Calculated properties

beta-trisilicon tetranitride (space group P6_3/m) / hybrid DFT (HSE06) / κ_L along the highest-κ_L direction (BTE, HSE06, 300 K): 325.01 W/(m K)
scheelite-type calcium molybdenum oxide (space group I4_1/a) / hybrid DFT (HSE06) / κ_L along the highest-κ_L direction (BTE, HSE06, 300 K): 3.00 W/(m K)
Mg2CdZnSe4 (space group I-42m), temperature: 300 / hybrid DFT (HSE06) / κ_L along the highest-κ_L direction (BTE, HSE06, 300 K): 8.53 W/(m K) / mean phonon thermal conductivity κ_ph at 300 K for isotopically pure material (Boltzmann transport, HSE06): 8.28 W/(m K) / fraction of the scattering of heat-carrying phonons arising from four-phonon (4ph) processes in an HSE06 Boltzmann transport calculation at 300 K: 15.2 % / phonon mean-free-path at a normalised accumulated thermal conductivity of 0.5 at 300 K (Peierls–Boltzmann equation, HSE06): 120.4 nm / HSE06 lattice thermal conductivity in the a direction at 300 K from the phonon BTE: 8.53 W/(m K) / bb component of the lattice thermal conductivity tensor at 300 K (BTE with HSE06 force constants): 8.53 W/(m K)
CeTh3O8 (space group R-3m), temperature: 300 / hybrid DFT (HSE06) / κ_L along the highest-κ_L direction (BTE, HSE06, 300 K): 9.39 W/(m K) / mean phonon thermal conductivity κ_ph at 300 K for isotopically pure material (Boltzmann transport, HSE06): 9.24 W/(m K) / fraction of the scattering of heat-carrying phonons arising from four-phonon (4ph) processes in an HSE06 Boltzmann transport calculation at 300 K: 4.8 % / phonon mean-free-path at a normalised accumulated thermal conductivity of 0.5 at 300 K (Peierls–Boltzmann equation, HSE06): 22.0 nm / HSE06 lattice thermal conductivity in the a direction at 300 K from the phonon BTE: 9.39 W/(m K) / bb component of the lattice thermal conductivity tensor at 300 K (BTE with HSE06 force constants): 9.39 W/(m K)
La3AlO6 (space group Cmc2_1) / hybrid DFT (HSE06) / κ_L along the highest-κ_L direction (BTE, HSE06, 300 K): 3.70 W/(m K)
corundum-type Mg4Ta2O9, temperature: 300 / hybrid DFT (HSE06) / κ_L along the highest-κ_L direction (BTE, HSE06, 300 K): 7.93 W/(m K) / mean phonon thermal conductivity κ_ph at 300 K for isotopically pure material (Boltzmann transport, HSE06): 7.26 W/(m K) / fraction of the scattering of heat-carrying phonons arising from four-phonon (4ph) processes in an HSE06 Boltzmann transport calculation at 300 K: 3.5 % / phonon mean-free-path at a normalised accumulated thermal conductivity of 0.5 at 300 K (Peierls–Boltzmann equation, HSE06): 57.5 nm / HSE06 lattice thermal conductivity in the a direction at 300 K from the phonon BTE: 6.86 W/(m K) / bb component of the lattice thermal conductivity tensor at 300 K (BTE with HSE06 force constants): 6.86 W/(m K)
trigonal yttrium oxide fluoride / hybrid DFT (HSE06) / κ_L along the highest-κ_L direction (BTE, HSE06, 300 K): 7.04 W/(m K)
C-type lanthanum sesquioxide / hybrid DFT (HSE06) / κ_L along the highest-κ_L direction (BTE, HSE06, 300 K): 6.37 W/(m K)